Simulation summary

the gas-phase dissociative electron attachment e⁻ + SnH2(PH3) → SnH(PH3) + H⁻
functional: r2SCAN-D4//ωB97X-D3(BJ)
remark: not checked against measurements
thermochemical threshold energy at 0 K: 1.90 eV

gas-phase ion-pair formation e⁻ + HfMeCl → HfMe⁺ + Cl⁻ + e⁻
functional: r2SCAN-D4//ωB97X-D3(BJ)
remark: not checked against measurements
thermochemical threshold energy at 0 K: 8.05 eV

MoF4(SH)⁺ formation from gas-phase MoF5(SH) (e⁻ + MoF5(SH) → MoF4(SH)⁺ + F + 2e⁻)
functional: r2SCAN-D4//ωB97X-D3(BJ)
remark: not checked against measurements
thermochemical threshold energy at 0 K: 12.81 eV

the gas-phase dissociative ionization e⁻ + BCl(NMe2) → B(NMe2)⁺ + Cl + 2 e⁻
functional: B2GP-PLYP-D3(BJ)//ωB97X-D3(BJ)
remark: not checked against measurements
thermochemical threshold energy at 0 K: 11.99 eV

gas-phase ion-pair formation e⁻ + Co(acac)2 → Co(acac)⁺ + acac⁻ + e⁻, acac: acetylacetonato
functional: ωB97M-V//ωB97X-D3(BJ)
remark: not checked against measurements
thermochemical threshold energy at 0 K: 8.42 eV

gas-phase dissociative ionization e⁻ + Si(vinyl)F2 → SiF2 + C2H3⁺ + 2 e⁻
functional: PBE0-D3(BJ)//ωB97X-D3(BJ)
remark: not checked against measurements
thermochemical threshold energy at 0 K: 10.93 eV

gas-phase dissociative ionization e⁻ + ZnH(NMe2) → Zn(NMe2)⁺ + H + 2 e⁻
functional: ωB97M-V//ωB97X-D3(BJ)
remark: not checked against measurements
thermochemical threshold energy at 0 K: 10.79 eV

gas-phase dissociative ionization e⁻ + Me2S → CH3SCH2⁺ + H + 2 e⁻, parent molecule: dimethyl sulfide
functional: B2GP-PLYP-D3(BJ)//ωB97X-D3(BJ)
remark: not checked against measurements
thermochemical threshold energy at 0 K: 10.83 eV